[DFT-r2SCAN] hexagonal Fe3Sn: incompressibility = 115 GPa
[DFT-r2SCAN] AgCoS2 (P63/mmc, no. 194): incompressibility = 100 GPa
[DFT-r2SCAN] CaMnSe2 (R-3m, no. 166): incompressibility = 61 GPa
[DFT-r2SCAN] Ba3IrN3 (P63/m, no. 176): incompressibility = 57 GPa
[DFT-r2SCAN] TaPd8Au2 (C2/m, no. 12): incompressibility = 186 GPa
[DFT-r2SCAN] TbRhSn (P-62m): incompressibility = 117 GPa
[DFT-r2SCAN] Zr2Rh4Pt2B (I4/mmm): incompressibility = 239 GPa
[DFT-r2SCAN] La4Ni3Au (Pmm2, no. 25): incompressibility = 62 GPa